DFT results

* α-PbO2-type TiO2 with 2 Mg for Ti and 4 Sb for Ti in 12 formula units, lowest arrangement found, stress-free, space group P1: r2SCAN+rVV10 (remark: not checked against measurements; the α-PbO2-type cell's phonons weren't tested) shortest lattice constant 4.580 Å, middle lattice constant 4.987 Å, longest lattice constant 5.583 Å, volume per formula unit 31.88 Å³, largest displacement from an ideal site 0.15 Å